Computed values

hydroxylated monoclinic HfO2(001) surface (7.6 bridging OH/nm²), surface Hf atom (bonded to 6 O, and to N of the adsorbate; 1.0 Å below the adsorbate-free surface's top heavy atom; one of 2 alike) beside the adsorbed product of the step O-H* + ZrCp(NMe2)3 → O-Zr(C5H5)(NMe2)2* + HNMe2, θ = 0.95 nm⁻² / HSE06 ΔSCF on r2SCAN+rVV10 geometries (remark: its lab check passed, but had no case like this; its calibration, in a metal, may not carry over; the product may have lower forms; less sure for a transition metal in a compound) / core-level Hf 4f7/2 binding energy (from the vacuum level of the adsorbate-free surface, calibrated to one measured line) 21.49 eV